{"formula": "Cu₆TaTi₂", "sg": "No. 191", "xc": "GGA-PBEsol", "computed band gap [eV]": 0.00}
{"formula": "Mg₂BaSeS₂", "sg": "No. 71", "case": "+3% axial strain in the [001] direction", "xc": "PET-OMat-S+D3(BJ) (machine-learned potential)", "energy relative to the unstrained cell [meV/atom]": 5.488, "uniaxial stress, positive in tension [GPa]": 2.377}
{"formula": "GaAlN2", "sg": "R-3m", "xc": "GGA-PBEsol", "lowest optical phonon at the zone centre (negative if imaginary) [cm⁻¹]": 134.3, "mean lattice thermal conductivity at 300 K [W/(m K)]": 11.87, "lattice thermal conductivity across the c axis at 300 K [W/(m K)]": 13.55, "lattice thermal conductivity along the c axis at 300 K [W/(m K)]": 8.502, "mean lattice thermal conductivity at 300 K with a single isotope of each element [W/(m K)]": 11.93}
{"formula": "GeSe", "sg": "I4/mmm", "case": "at 2 GPa", "xc": "rVV10", "density of states within about 0.2 eV of the Fermi level [states/eV per atom]": 0.131}
{"formula": "SnAu₅", "sg": "No. 5", "xc": "GGA-PBEsol", "electron-phonon coupling constant λ": 0.438, "electrons' mean free path at 300 K [nm]": 9.901}
{"formula": "InNi₂", "sg": "No. 227", "case": "constrained to the Cu₂In lattice", "xc": "HISS", "remark": "doubtful: the run may have ended in a false, metastable or unconverged electronic or spin state", "lowest optical phonon at the zone centre (negative if imaginary) [cm⁻¹]": -89.84}
{"formula": "SnTiPtSe6", "sg": "R3", "xc": "DFT-LDA", "remark": "doubtful: it includes the strain energy of another functional's geometry", "energy of mixing from SnPt2Se6 and SnTi2Se6 in the R-3 structure [meV/atom]": 54.90}
{"formula": "BaScLiSSe2", "sg": "Cmcm", "case": "-1% biaxial strain in the (100) plane", "xc": "GGA-PBEsol", "lowest optical phonon at the zone centre (negative if imaginary) [cm⁻¹]": 68.50, "mean electronic relative permittivity": 7.415, "long-wavelength refractive index (mean over directions)": 2.723}